Compound & Symmetry & Method & Result \\
\hline
rhombohedral AlLaO$_3$ & R$\bar{3}$c & DFT-r2SCAN & combined compliance S11 + S12 (0 K) 2.23 1/TPa; elastic compliance constant s$_{13}$ at T = 0 K -0.49 1/TPa; elastic compliance constant s$_{33}$ at T = 0 K 2.61 1/TPa \\
SrCu2O3 & Cmmm & DFT-r2SCAN & elastic compliance constant s$_{11}$ at T = 0 K 4.72 1/TPa; elastic compliance constant s$_{22}$ at T = 0 K 4.56 1/TPa; elastic compliance constant s$_{33}$ at T = 0 K 9.78 1/TPa; elastic compliance constant s$_{12}$ at T = 0 K -2.19 1/TPa; elastic compliance constant s$_{13}$ at T = 0 K -0.50 1/TPa; elastic compliance constant s$_{23}$ at T = 0 K -1.10 1/TPa \\
Ti5B6 & Cmmm & DFT-r2SCAN & elastic compliance constant s$_{11}$ at T = 0 K 1.83 1/TPa; elastic compliance constant s$_{22}$ at T = 0 K 2.20 1/TPa; elastic compliance constant s$_{33}$ at T = 0 K 2.58 1/TPa; elastic compliance constant s$_{12}$ at T = 0 K -0.12 1/TPa; elastic compliance constant s$_{13}$ at T = 0 K -0.35 1/TPa; elastic compliance constant s$_{23}$ at T = 0 K -0.54 1/TPa \\
MgCN$_2$ & R$\bar{3}$m & DFT-r2SCAN & combined compliance S11 + S12 (0 K) 5.61 1/TPa; elastic compliance constant s$_{13}$ at T = 0 K -0.80 1/TPa; elastic compliance constant s$_{33}$ at T = 0 K 2.79 1/TPa \\
In$_3$Ni$_2$ & P$\bar{3}$m1 & DFT-r2SCAN & combined compliance S11 + S12 (0 K) 4.78 1/TPa; elastic compliance constant s$_{13}$ at T = 0 K -1.43 1/TPa; elastic compliance constant s$_{33}$ at T = 0 K 5.53 1/TPa \\
AgZr$_5$Sb$_3$ & P6$_3$/mcm & DFT-r2SCAN & combined compliance S11 + S12 (0 K) 3.74 1/TPa; elastic compliance constant s$_{13}$ at T = 0 K -0.97 1/TPa; elastic compliance constant s$_{33}$ at T = 0 K 4.78 1/TPa \\
Cu3AsSe4 & I-42m & DFT-r2SCAN & combined compliance S11 + S12 (0 K) 13.8 1/TPa; elastic compliance constant s$_{13}$ at T = 0 K -8.91 1/TPa; elastic compliance constant s$_{33}$ at T = 0 K 23.1 1/TPa \\
chalcopyrite AlInAs$_2$ & - & r2SCAN+rVV10 & combined compliance S11 + S12 (0 K) 10.3 1/TPa; elastic compliance constant s$_{13}$ at T = 0 K -5.42 1/TPa; elastic compliance constant s$_{33}$ at T = 0 K 15.7 1/TPa \\
Mn$_5$Ge$_3$ & P6$_3$/mcm & DFT-r2SCAN & combined compliance S11 + S12 (0 K) 3.64 1/TPa; elastic compliance constant s$_{13}$ at T = 0 K -0.31 1/TPa; elastic compliance constant s$_{33}$ at T = 0 K 4.46 1/TPa \\
IrBa$_4$O$_6$ & R$\bar{3}$c & DFT-r2SCAN & combined compliance S11 + S12 (0 K) 6.29 1/TPa; elastic compliance constant s$_{13}$ at T = 0 K -1.98 1/TPa; elastic compliance constant s$_{33}$ at T = 0 K 7.13 1/TPa \\
SnZn$_2$O$_4$ & P4$_1$22 & DFT-r2SCAN & combined compliance S11 + S12 (0 K) 5.07 1/TPa; elastic compliance constant s$_{13}$ at T = 0 K -3.03 1/TPa; elastic compliance constant s$_{33}$ at T = 0 K 8.25 1/TPa \\
Bi$_2$GeO$_5$ & Cmc2$_1$ & DFT-r2SCAN & elastic compliance constant s$_{11}$ at T = 0 K 10.3 1/TPa; elastic compliance constant s$_{22}$ at T = 0 K 10.4 1/TPa; elastic compliance constant s$_{33}$ at T = 0 K 9.21 1/TPa; elastic compliance constant s$_{12}$ at T = 0 K -4.79 1/TPa; elastic compliance constant s$_{13}$ at T = 0 K -2.08 1/TPa; elastic compliance constant s$_{23}$ at T = 0 K -0.16 1/TPa \\
WSeS & P$\bar{3}$m1 & r2SCAN+rVV10 & combined compliance S11 + S12 (0 K) 3.68 1/TPa; elastic compliance constant s$_{13}$ at T = 0 K -0.79 1/TPa; elastic compliance constant s$_{33}$ at T = 0 K 21.4 1/TPa \\
Al$_2$Sr$_3$N$_4$ & Pnna & DFT-r2SCAN & elastic compliance constant s$_{11}$ at T = 0 K 6.90 1/TPa; elastic compliance constant s$_{22}$ at T = 0 K 5.21 1/TPa; elastic compliance constant s$_{33}$ at T = 0 K 7.67 1/TPa; elastic compliance constant s$_{12}$ at T = 0 K -1.41 1/TPa; elastic compliance constant s$_{13}$ at T = 0 K -2.77 1/TPa; elastic compliance constant s$_{23}$ at T = 0 K -0.19 1/TPa \\
GaCd$_2$CuTe$_4$ & I$\bar{4}$2m & r2SCAN+rVV10 & combined compliance S11 + S12 (0 K) 19.0 1/TPa; elastic compliance constant s$_{13}$ at T = 0 K -11.6 1/TPa; elastic compliance constant s$_{33}$ at T = 0 K 29.1 1/TPa \\
FeSi$_2$ & P4/mmm & DFT-r2SCAN & combined compliance S11 + S12 (0 K) 2.77 1/TPa; elastic compliance constant s$_{13}$ at T = 0 K -0.62 1/TPa; elastic compliance constant s$_{33}$ at T = 0 K 2.37 1/TPa \\
AuLaSb & P6$_3$/mmc & r2SCAN+rVV10 & combined compliance S11 + S12 (0 K) 6.45 1/TPa; elastic compliance constant s$_{13}$ at T = 0 K -3.15 1/TPa; elastic compliance constant s$_{33}$ at T = 0 K 13.7 1/TPa \\
IrCa$_4$O$_6$ & R$\bar{3}$c & DFT-r2SCAN & combined compliance S11 + S12 (0 K) 4.90 1/TPa; elastic compliance constant s$_{13}$ at T = 0 K -1.50 1/TPa; elastic compliance constant s$_{33}$ at T = 0 K 4.80 1/TPa \\
columbite Nb$_2$MgO$_6$ & - & DFT-r2SCAN & elastic compliance constant s$_{11}$ at T = 0 K 6.39 1/TPa; elastic compliance constant s$_{22}$ at T = 0 K 6.16 1/TPa; elastic compliance constant s$_{33}$ at T = 0 K 4.88 1/TPa; elastic compliance constant s$_{12}$ at T = 0 K -2.34 1/TPa; elastic compliance constant s$_{13}$ at T = 0 K -2.04 1/TPa; elastic compliance constant s$_{23}$ at T = 0 K -0.89 1/TPa \\
Ga2(SeO4)3 & R-3 & DFT-r2SCAN & combined compliance S11 + S12 (0 K) 10.7 1/TPa; elastic compliance constant s$_{13}$ at T = 0 K -4.87 1/TPa; elastic compliance constant s$_{33}$ at T = 0 K 15.6 1/TPa \\
RuCo & Pmma & DFT-r2SCAN & elastic compliance constant s$_{11}$ at T = 0 K 2.44 1/TPa; elastic compliance constant s$_{22}$ at T = 0 K 3.83 1/TPa; elastic compliance constant s$_{33}$ at T = 0 K 3.15 1/TPa; elastic compliance constant s$_{12}$ at T = 0 K -0.86 1/TPa; elastic compliance constant s$_{13}$ at T = 0 K -0.34 1/TPa; elastic compliance constant s$_{23}$ at T = 0 K -1.44 1/TPa \\
ZnSb2O4 & P42/mbc & DFT-r2SCAN & combined compliance S11 + S12 (0 K) 11.2 1/TPa; elastic compliance constant s$_{13}$ at T = 0 K -3.04 1/TPa; elastic compliance constant s$_{33}$ at T = 0 K 9.26 1/TPa \\
YMn2Ge2 & I4/mmm & DFT-r2SCAN & combined compliance S11 + S12 (0 K) 6.02 1/TPa; elastic compliance constant s$_{13}$ at T = 0 K -1.95 1/TPa; elastic compliance constant s$_{33}$ at T = 0 K 7.82 1/TPa \\
tr3-CaSi$_2$ & - & DFT-r2SCAN & combined compliance S11 + S12 (0 K) 5.91 1/TPa; elastic compliance constant s$_{13}$ at T = 0 K -1.01 1/TPa; elastic compliance constant s$_{33}$ at T = 0 K 7.56 1/TPa \\
Cu2ScO4 & I41/a & DFT-r2SCAN & combined compliance S11 + S12 (0 K) 3.00 1/TPa; elastic compliance constant s$_{13}$ at T = 0 K -0.97 1/TPa; elastic compliance constant s$_{33}$ at T = 0 K 3.45 1/TPa \\
Al$_5$Ni$_2$Zr & I4/mmm & DFT-r2SCAN & combined compliance S11 + S12 (0 K) 3.90 1/TPa; elastic compliance constant s$_{13}$ at T = 0 K -1.30 1/TPa; elastic compliance constant s$_{33}$ at T = 0 K 5.19 1/TPa \\
SnGe$_3$ & P$\bar{4}$m2 & DFT-r2SCAN & combined compliance S11 + S12 (0 K) 9.22 1/TPa; elastic compliance constant s$_{13}$ at T = 0 K -3.56 1/TPa; elastic compliance constant s$_{33}$ at T = 0 K 12.5 1/TPa \\
delta-Al$_3$FeSi$_2$ & Pbcn & DFT-r2SCAN & elastic compliance constant s$_{11}$ at T = 0 K 4.27 1/TPa; elastic compliance constant s$_{22}$ at T = 0 K 4.15 1/TPa; elastic compliance constant s$_{33}$ at T = 0 K 4.15 1/TPa; elastic compliance constant s$_{12}$ at T = 0 K -0.66 1/TPa; elastic compliance constant s$_{13}$ at T = 0 K -0.83 1/TPa; elastic compliance constant s$_{23}$ at T = 0 K -0.70 1/TPa \\
rutile MoO2 & P42/mnm & r2SCAN+U & combined compliance S11 + S12 (0 K) 2.66 1/TPa; elastic compliance constant s$_{13}$ at T = 0 K -0.99 1/TPa; elastic compliance constant s$_{33}$ at T = 0 K 2.86 1/TPa \\
La4MnOSe6 & P63mc & DFT-r2SCAN & combined compliance S11 + S12 (0 K) 7.83 1/TPa; elastic compliance constant s$_{13}$ at T = 0 K -2.86 1/TPa; elastic compliance constant s$_{33}$ at T = 0 K 10.8 1/TPa \\
Bi$_3$Ba$_5$ & P6$_3$/mcm & r2SCAN+rVV10 & combined compliance S11 + S12 (0 K) 14.2 1/TPa; elastic compliance constant s$_{13}$ at T = 0 K -5.82 1/TPa; elastic compliance constant s$_{33}$ at T = 0 K 35.3 1/TPa \\
Mg3V2O8 & Cmce & DFT-r2SCAN & elastic compliance constant s$_{11}$ at T = 0 K 5.95 1/TPa; elastic compliance constant s$_{22}$ at T = 0 K 5.26 1/TPa; elastic compliance constant s$_{33}$ at T = 0 K 6.00 1/TPa; elastic compliance constant s$_{12}$ at T = 0 K -1.10 1/TPa; elastic compliance constant s$_{13}$ at T = 0 K -1.59 1/TPa; elastic compliance constant s$_{23}$ at T = 0 K -1.64 1/TPa \\